DFT results

r2SCAN+rVV10 predicts that a rearranged form of amorphous Al2O3 with F, after replacing 1.8 O per nm² by 2 F each (1.11 nm² cell) (remark: a rebuilt layer, which a real surface needn't reach; from a provisional projection; one patch of a glass that a learned potential made) has a mean F-Al ICOHP (added F bonded to 1 Al) of -7.15 eV and a mean F-Al bond order ICOBI (added F bonded to 1 Al) of 0.58. r2SCAN+rVV10 gives AlN(10-10), with one F on each top Al and one H on each top N, after adsorbing 6.5 HF per nm² (0.93 nm² cell) (remark: a rebuilt layer, which a real surface needn't reach; from a provisional projection) a mean F-Al ICOHP (added F bonded to 2 Al) of -5.12 eV and a mean F-Al bond order ICOBI (added F bonded to 2 Al) of 0.38. r2SCAN+rVV10 predicts that the Al(100) surface carrying 9.4 adsorbed fluorine atoms per nm², with no termination before adsorption (A = 1.27 nm² per surface cell) (remark: a rebuilt layer, which a real surface needn't reach; from a provisional projection) has a mean F-Al ICOHP (added F bonded to 2 Al, with at least one of those over 0.6 Å above it) of -4.98 eV and a mean F-Al bond order ICOBI (added F bonded to 2 Al, with at least one of those over 0.6 Å above it) of 0.37.